Simulation summary

- Os7Ru2As6 (R3): HSE06 hybrid DFT (remark: doubtful: it includes the strain energy of another functional's geometry) excess enthalpy over a mechanical mixture of P-3m1 Ru3As2 and P-3m1 Os3As2 -0.210 meV per atom
- Ru2IrSi3(110) surface (P4/mmm), film 10.4 angstroms in thickness: DFT-LDA near-Fermi-level density of states (DOS, window half-width ≈ 0.2 eV) 0.296 states/eV per atom
- Hf2NiGeSi(010) surface (C2/m), film 5.8 angstroms in thickness: r2SCAN+rVV10 vacuum work function 4.43 eV
- InGa5PAs5 (Pm), neutral Ga-site vacancy (V_Ga) (site 2 of 5), 24-site supercell, all Δμ = 0 relative to the elemental phases: r2SCAN meta-GGA (remark: doubtful) formation energy 3.60 eV